Crystal  Case  Method  Remark  Stable charge across the gap of orthorhombic Hf0.5Zr0.5O2 [e]
Cl-decorated V_O near the interface between the (100) face of orthorhombic Hf0.5Zr0.5O2 and amorphous Al2O3  z = 0.7 Å into amorphous Al2O3, with z = 0 at interface 1  HISS  one site in one model; shallow levels aren't counted  1